Simulation summary

formula; symmetry; case; functional; bulk modulus [GPa]
MgZn3Se4; P-43m; -; DFT-LDA; 62
AsInSZn; No. 160; -; PET-MAD-S 1.6 (machine-learned potential); 60
HgInPTe; No. 160; -; r2SCAN meta-GGA; 52
FeIr5V4; No. 123; -; MACE-MPA-0 (machine-learned potential); 255
L21 InPd2Zr; -; -; GGA-PBEsol; 158
Fe2PtNiN; P4/mmm; -; r2SCAN meta-GGA; 220
AgCoCuPt; No. 25; -; GGA-PBEsol; 184
NbV5W4; No. 123; -; r2SCAN meta-GGA; 236
HfPt3; No. 221; fixed CrPt3 cell; rev-vdW-DF2; 378
CdHfN2; No. 156; -; PET-OMAD-S+D3(BJ) (machine-learned potential); 187
AlBr4Ga3S4; No. 8; -; rVV10; 23
NiSiV; No. 194; -; SevenNet-l3i5 (machine-learned potential); 282
CCoLa2Mg; No. 123; -; MACE-MPA-0 (machine-learned potential); 67
Hf3PO; Cmcm; on the lattice of Hf3PN; SevenNet-l3i5 (machine-learned potential); 173
Ga2IrTi5; No. 139; -; GGA-PBEsol; 153
Nb2MoCu; P4/mmm; -; PET-OMat-S (machine-learned potential); 181